Calculated properties

optB88-vdW//rev-vdW-DF2 predicts that the reaction Ru(C2H5)Cp(CO)2* → RuCp(CO)2* + C2H5* on Ru(10-15) (remark: this method puts whole depositions too far uphill) has a reaction energy (each species adsorbed separately) of -1.67 eV.

r2SCAN+rVV10//rev-vdW-DF2 predicts that the reaction cyclo[C(CHC)CHCHCHCH]* + O* → cyclo[C(CC)CHCHCHCH]* + OH* on Mo(110) (remark: not checked against measurements) has a reaction energy (each species adsorbed separately) of 0.90 eV.